Computed values

formula, symmetry, system, method, remark, result
BaTiO₃(001) thin-film capacitor (polar tetragonal P4mm phase) with Rh-terminated RhAl(001) electrodes at zero bias (short circuit), -, "16 cation planes thick, ending in TiO2 below and BaO above, CsCl-type RhAl strained to fit the film, abrupt single-domain model, polarized toward the top interface, reached by spontaneous reversal from the opposite polarity", spin-polarized r²SCAN+rVV10 on geometries relaxed without spin, the same calculation in HSE06 missed its lab check; the electrode is strained by up to 5.7%, n-type Schottky barrier with polarisation pointing away from the interface 0.31 eV; electron barrier height for polarization directed toward the interface 0.46 eV; EF − EV at the interface that the polarisation points away from 1.92 eV; p-type SBH (polarization into the interface) 1.77 eV
amorphous InGaZnO₄ with a low mass density of 5.24 g cm⁻³, -, "O atom (neighbours Ga at 1.81 Å (which has 3 O), Ga at 1.83 Å (4 O), Zn at 2.24 Å (5 O); 3.34 Å from the defect) at an O vacancy holding one H (charge 0; as H on metal; the missing O was bonded to 1 In and 2 Zn; nearest metals Zn at 1.9 Å, In at 2.4 Å, Zn at 2.9 Å, Ga at 3.1 Å and Ga at 3.4 Å)", r²SCAN, not checked against measurements; a learned potential made the glass; the structure isn't a minimum in HSE06; this form is never the stable one in HSE06, A_iso(¹⁷O) -32.2 MHz; principal value of A(¹⁷O) with the smallest magnitude -13.8 MHz; intermediate-magnitude principal component of the oxygen-17 hyperfine interaction -14.6 MHz; largest-magnitude principal component of the oxygen-17 hyperfine interaction -68.1 MHz
electron-impact ion-pair formation from gas-phase ICN giving N⁺ and CI⁻, -, parent molecule: cyanogen iodide, PBE0-D3(BJ)//ωB97X-D3(BJ), not checked against measurements, 0 K thermochemical limit for the reaction 21.11 eV
RhAl, "Pm-3m, No. 221", "freestanding 0.63 nm (110) film, 3-atomic-layer slab, ordered O adsorption on the top side at a coverage of 8 × 10¹⁴ atoms/cm², conduction along [1-10] at 300 K", r²SCAN, not checked against measurements, ballistic electrical conductance per unit width with a rigid -0.2 eV shift of the Fermi level 3.54 G₀/nm; ballistic electrical conductance per unit width with a rigid -0.1 eV shift of the Fermi level 3.16 G₀/nm; ballistic electrical conductance per unit width with a rigid +0.1 eV shift of the Fermi level 3.02 G₀/nm; ballistic electrical conductance per unit width with a rigid +0.2 eV shift of the Fermi level 3.24 G₀/nm